[rev-vdW-DF2] Zr3IrGa5 [P31m], Al substituting for Ga (12-fold site), 1 in 15 (remark: doubtful: it includes the strain energy of another functional's geometry): ΔE_sub = -0.35 eV
[PET-OMat-S (machine-learned potential)] IrNi3 [P4/mmm]: enthalpy of formation = 0.05 eV/atom